Simulation summary

[r²SCAN+rVV10] bulk PbTiO₃ in the tetragonal P4mm phase, lattice relaxed to vanishing stress (remark: not checked against measurements): spontaneous polarization normal to (001) = 91.8 μC/cm²